Formula & Space group & System & Method & Remark & Result \\
\hline
YPdTl & P-62m & r2SCAN structure & r2SCAN + SOC & - & (ρ₀λ)_a, constant mean free path 35.2 ×10⁻¹⁶ Ω m²; (ρ₀λ)_c, constant mean free path 11.4 ×10⁻¹⁶ Ω m²; constant-mean-free-path ρλ (harmonic mean over the three principal axes) 20.8 ×10⁻¹⁶ Ω m² \\
LiGa & Fd-3m & r2SCAN structure & HSE & - & ρ₀λ product (constant mean free path approximation) 84.6 ×10⁻¹⁶ Ω m² \\
Ba3Sn5 & Cmcm & r2SCAN structure, axes b < a < c & HSE & - & (ρ₀λ)_a, constant mean free path 49.7 ×10⁻¹⁶ Ω m²; product of bulk resistivity and electron mean free path for current along b, with constant mean free path 38.1 ×10⁻¹⁶ Ω m²; (ρ₀λ)_c, constant mean free path 35.5 ×10⁻¹⁶ Ω m²; constant-mean-free-path ρλ (harmonic mean over the three principal axes) 40.2 ×10⁻¹⁶ Ω m² \\
Ta4N5 & I4/m & r2SCAN structure & HSE & - & (ρ₀λ)_a, constant mean free path 42.8 ×10⁻¹⁶ Ω m²; (ρ₀λ)_c, constant mean free path 7.24 ×10⁻¹⁶ Ω m²; constant-mean-free-path ρλ (harmonic mean over the three principal axes) 16.2 ×10⁻¹⁶ Ω m² \\
IrNb & Pmma, orthorhombic & r2SCAN-relaxed structure, b < c < a & GGA-PBEsol & - & (ρ₀λ)_a, constant mean free path 10.8 ×10⁻¹⁶ Ω m²; product of bulk resistivity and electron mean free path for current along b, with constant mean free path 6.60 ×10⁻¹⁶ Ω m²; (ρ₀λ)_c, constant mean free path 8.32 ×10⁻¹⁶ Ω m²; constant-mean-free-path ρλ (harmonic mean over the three principal axes) 8.24 ×10⁻¹⁶ Ω m² \\
ScHCl & R-3m & r2SCAN structure & GGA-PBEsol & without dispersion, so weakly bound layers or chains may lie too far apart & (ρ₀λ)_a, constant mean free path 42.0 ×10⁻¹⁶ Ω m²; (ρ₀λ)_c, constant mean free path 7560 ×10⁻¹⁶ Ω m²; constant-mean-free-path ρλ (harmonic mean over the three principal axes) 62.8 ×10⁻¹⁶ Ω m² \\
AlB2 & P6/mmm, hexagonal & - & LAK & not checked against measurements & (ρ₀λ)_a, constant mean free path 11.2 ×10⁻¹⁶ Ω m²; (ρ₀λ)_c, constant mean free path 6.67 ×10⁻¹⁶ Ω m²; orientation-averaged ρ₀λ figure of merit in the constant-mean-free-path approximation 9.13 ×10⁻¹⁶ Ω m² \\
In3Mg & Pm-3m, cubic & - & r²SCAN & not checked against measurements & ρ₀λ product (constant mean free path approximation) 9.69 ×10⁻¹⁶ Ω m² \\
BNi6Si2 & P-62m, hexagonal & r2SCAN-optimized geometry & HSE & - & (ρ₀λ)_a, constant mean free path 15.1 ×10⁻¹⁶ Ω m²; (ρ₀λ)_c, constant mean free path 7.66 ×10⁻¹⁶ Ω m²; constant-mean-free-path ρλ (harmonic mean over the three principal axes) 11.4 ×10⁻¹⁶ Ω m² \\
Sr2Pd3P3 & Immm & r2SCAN structure, axes a < b < c & HSE & - & (ρ₀λ)_a, constant mean free path 21.5 ×10⁻¹⁶ Ω m²; product of bulk resistivity and electron mean free path for current along b, with constant mean free path 22.7 ×10⁻¹⁶ Ω m²; (ρ₀λ)_c, constant mean free path 81.8 ×10⁻¹⁶ Ω m²; constant-mean-free-path ρλ (harmonic mean over the three principal axes) 29.1 ×10⁻¹⁶ Ω m² \\
BW2 & I4/mcm, tetragonal & r2SCAN-optimized geometry & LAK & the lattice has imaginary phonons at 295 K in one or more functionals & (ρ₀λ)_a, constant mean free path 9.22 ×10⁻¹⁶ Ω m²; (ρ₀λ)_c, constant mean free path 7.87 ×10⁻¹⁶ Ω m²; constant-mean-free-path ρλ (harmonic mean over the three principal axes) 8.72 ×10⁻¹⁶ Ω m² \\
Al5Mo & R-3c, rhombohedral & - & r²SCAN & not checked against measurements & (ρ₀λ)_a, constant mean free path 22.3 ×10⁻¹⁶ Ω m²; (ρ₀λ)_c, constant mean free path 19.7 ×10⁻¹⁶ Ω m²; orientation-averaged ρ₀λ figure of merit in the constant-mean-free-path approximation 21.4 ×10⁻¹⁶ Ω m² \\